HSE06 run on Cd₃Hg₃Zn₂Se₈ (No. 35), neutral missing Zn atom (site 1 of 2), 32-atom supercell, referenced to the pure elements (remark: doubtful: it includes the strain energy of another functional's geometry) finished: defect formation enthalpy ΔHf = 4.06 eV
SevenNet-l3i5 (machine-learned potential) run on InGa₂AlO₆ (No. 148), (11-20)-oriented surface, 10.3 Å thin film finished: surface energy γ = 1.05 J/m2